{"compound": "CsRbMg2Bi2", "space_group": "P4mm, No. 99", "system": "neutral antisite Rb on the Cs sublattice (RbCs), pure-element reservoirs, 48-atom supercell", "method": "MACE-MPA-0 (machine-learned potential)", "energy of formation [eV]": 0.03}